At the HISS level, Be2Ta in P6/mmm shows a DOS near EF (about ±0.2 eV) of 0.229 states/eV per atom and an average Fermi velocity of 7.378 10⁵ m/s. At the BEEF-vdW level, TiWCu in P4/nmm (+2.4% biaxial strain in the (110) plane) shows a DOS near EF (about ±0.2 eV) of 0.563 states/eV per atom, an E_strain of 15.34 meV/atom and a mean biaxial stress (tension positive) of 6.612 GPa. According to WC, Rh5Cd in P4/mmm (uniaxial strain ε = +1.2% along [110]) has a DOS near EF (about ±0.2 eV) of 1.342 states/eV per atom. At the LAK level, La2PtCu in Amm2 (-3.6% biaxial strain in the (100) plane, other dimensions held) shows a DOS near EF (about ±0.2 eV) of 0.859 states/eV per atom and an average Fermi velocity of 3.960 10⁵ m/s. According to r2SCAN+D3(BJ), β1-Cu3Al in Fm-3m (+0.75% uniaxial strain along [111]) has a DOS near EF (about ±0.2 eV) of 0.252 states/eV per atom, an average Fermi velocity of 12.27 10⁵ m/s, an E_strain of 0.600 meV/atom and a uniaxial stress (+ tensile, − compressive) of 2.223 GPa. At the LDA level, MoNiGa in I4mm (same cell size and shape as TaNiGa) shows a DOS near EF (about ±0.2 eV) of 0.648 states/eV per atom and an average Fermi velocity of 3.656 10⁵ m/s. According to r2SCAN, VTiSi in I4/mmm has a DOS near EF (about ±0.2 eV) of 0.774 states/eV per atom, a bare in-plane plasma frequency ωp,ab of 4.128 eV, a ρ × λ (directional average) of 11.72 10⁻¹⁶ Ω m², a (ρλ)_ab of 9.491 10⁻¹⁶ Ω m² and a ρ0 × λ (∥ c) of 22.06 10⁻¹⁶ Ω m². According to WC, YAg2Zn2 in I4/mmm (+2.4% biaxial strain in the (110) plane, other dimensions held) has a DOS near EF (about ±0.2 eV) of 0.542 states/eV per atom, an E_strain of 14.27 meV/atom and a mean biaxial stress (tension positive) of 4.852 GPa. According to LDA, ScRhCuMg in F-43m has a DOS near EF (about ±0.2 eV) of 0.625 states/eV per atom and an average Fermi velocity of 4.938 10⁵ m/s. According to vdW-DF-cx, WZrSi2 in Imm2 has a DOS near EF (about ±0.2 eV) of 0.440 states/eV per atom and an average Fermi velocity of 4.543 10⁵ m/s. According to MS1, CuTiF6 in Fm-3m has a DOS near EF (about ±0.2 eV) of 0.469 states/eV per atom, a spin polarization P close to the Fermi level of -100 % and a maximum site-projected spin moment of 0.834 μB. At the WC level, NiLi3 in P4/mmm (same cell size and shape as NiAu3) shows a DOS near EF (about ±0.2 eV) of 0.490 states/eV per atom and an average Fermi velocity of 5.288 10⁵ m/s. According to LDA, TiNb2Pt in Ama2 has a DOS near EF (about ±0.2 eV) of 0.707 states/eV per atom. At the r2SCAN+rVV10 level, Rh5Au in P4/mmm (same cell size and shape as Pt5Au) shows a DOS near EF (about ±0.2 eV) of 1.522 states/eV per atom. At the r2SCAN+SOC level, Ge5C3 in Cm ((001) plane strained biaxially by -1%) shows a DOS near EF (about ±0.2 eV) of 0.110 states/eV per atom. At the r2SCAN+D3(BJ) level, Sc3S4 in I4/mmm ((100) plane strained biaxially by -0.8%) shows a DOS near EF (about ±0.2 eV) of 0.262 states/eV per atom, an E_strain of 1.837 meV/atom and a mean biaxial stress (tension positive) of -1.974 GPa. At the PBEsol+SOC level, Au2In3Sn in R3m shows a DOS near EF (about ±0.2 eV) of 0.349 states/eV per atom. According to LDA, WNi2 in Immm has a DOS near EF (about ±0.2 eV) of 0.588 states/eV per atom and an average Fermi velocity of 4.253 10⁵ m/s. At the HSE06 level, GdPd2In in Fm-3m (under biaxial strain of +2% in the (001) plane, other dimensions fixed) shows a DOS near EF (about ±0.2 eV) of 0.480 states/eV per atom, a spin polarization P close to the Fermi level of -4.94 %, a maximum site-projected spin moment of 7.122 μB, an E_strain of 11.01 meV/atom and a mean biaxial stress (tension positive) of 4.128 GPa. At the PBEsol level, La2CuAu in Amm2 shows a DOS near EF (about ±0.2 eV) of 0.881 states/eV per atom, an average Fermi velocity of 3.036 10⁵ m/s, a direction-averaged Drude plasma frequency of 3.252 eV and a ρ × λ (directional average) of 17.92 10⁻¹⁶ Ω m². According to WC, YAgNiGe2 in I-4m2 has a DOS near EF (about ±0.2 eV) of 0.421 states/eV per atom. According to r2SCAN, V5Fe in Cmmm has a DOS near EF (about ±0.2 eV) of 0.939 states/eV per atom. At the r2SCAN level, inverse Heusler Fe2NiGa shows a DOS near EF (about ±0.2 eV) of 0.488 states/eV per atom, an average Fermi velocity of 4.446 10⁵ m/s, a spin polarization P close to the Fermi level of -25.17 % and a maximum site-projected spin moment of 2.877 μB. According to GFN1-xTB (tight binding), ZrSe3 in P21/m ((001) plane strained biaxially by -1.5%) has a DOS near EF (about ±0.2 eV) of 0.087 states/eV per atom, an E_strain of 4.058 meV/atom and a mean biaxial stress (tension positive) of -1.874 GPa. At the PBEsol level, Pt3In2Te2 in R-3m shows a DOS near EF (about ±0.2 eV) of 0.365 states/eV per atom, a Voigt–Reuss–Hill shear modulus of 33.01 GPa, a Hill Young's modulus EH of 88.39 GPa, an elastic modulus C11 of 160.2 GPa, an elastic modulus C12 of 80.48 GPa and an elastic modulus C13 of 59.83 GPa. According to LDA, NbAl2 in P6/mmm has a DOS near EF (about ±0.2 eV) of 0.580 states/eV per atom and an average Fermi velocity of 4.321 10⁵ m/s. At the HSE06 level, IrAlCu6 in P4/mmm shows a DOS near EF (about ±0.2 eV) of 0.214 states/eV per atom. At the LDA level, ZrAg2In in P2/m shows a DOS near EF (about ±0.2 eV) of 0.469 states/eV per atom and an average Fermi velocity of 5.306 10⁵ m/s. According to HSE06, MnCo2Ga3 in P4/mmm has a DOS near EF (about ±0.2 eV) of 0.243 states/eV per atom, a spin polarization P close to the Fermi level of -16.40 % and a maximum site-projected spin moment of 4.248 μB. At the LDA level, Cd4SnSe5 in I4/mmm (uniaxial strain ε = +1% along [110]) shows a DOS near EF (about ±0.2 eV) of 0.195 states/eV per atom, an E_strain of 0.676 meV/atom and a uniaxial stress (+ tensile, − compressive) of 0.981 GPa. According to r2SCAN-L, Ta3Zr3CN2 in P3m1 has a DOS near EF (about ±0.2 eV) of 0.531 states/eV per atom. According to PBEsol, Al3Ge in Pm-3m has a DOS near EF (about ±0.2 eV) of 0.437 states/eV per atom, a direction-averaged Drude plasma frequency of 12.12 eV and a ρ × λ (directional average) of 5.076 10⁻¹⁶ Ω m².